Simulation summary

compound & system & theory & remark & result \\
\hline
single Ru atom adsorbed on clean GaAs(110) & - & PBEsol & the same calculation in r2SCAN+rVV10 missed its lab check on barriers; the adatom is metastable, as it's lower once it enters or rearranges the surface; it may sink or react before it hops; it lies within the top layers, so is no ordinary adatom; assumes that the spin changes freely along the path; functionals disagree on its spin & hopping diffusion barrier in the easiest direction 1.149 eV \\
initially bare wurtzite ZnO(10-10), then modified (O replaced by 2 Cl: 0.7 per nm²) & recoil ejection of ZnCl from the surface, kick along the outward normal to the group ZnCl as a whole with ligands that it shared with its neighbours, which has 2 Zn-O, 1 Zn-Cl and 1 Cl-Zn bonds to the surface and whose Zn lies 1.71 Å below the highest atom, 1.34 nm² cell at 0 K, one trajectory after a recoil of 7.225 eV & r2SCAN molecular dynamics & may be off, as the trajectory didn't conserve energy well & gain in potential energy (at 202.6 fs) 5.57 eV; gain in potential energy (at 271.6 fs) 4.72 eV \\
reaction CoCp(CO)2(g) + 1/2 CH3CH(CH3)OH(g) → Co(s) + CpH(g) + 1/2 CH3C(CH3)O(g) + 2 CO(g) & - & ωB97M(2) with measured sublimation enthalpies & the same calculation in ωB97M-V missed its lab check & reaction enthalpy at 298 K 3.27 eV \\
clean Cu2O(111) & surface Cu atom (bonded to 2 O, and to Cl of the adsorbate; level with the adsorbate-free surface's top heavy atom) beside reacted Si2Cl6 (split into Cl4Si2 (on Cu and O) and 2 × Cl (on Cu)), coverage 0.81 per nm² & HSE06 ΔSCF on r2SCAN+rVV10 geometries & its lab check passed, but had no case like this; another termination may be more stable; the surface is metastable, as it has a lower form; its calibration, in a metal, may not carry over; other products may be lower; less sure, as electrons probably drifted into a level that the hole pulls down; less sure for a transition metal in a compound & core-level Cu 2p3/2 binding energy (from the vacuum level of the adsorbate-free surface, calibrated to one measured line) 937.31 eV \\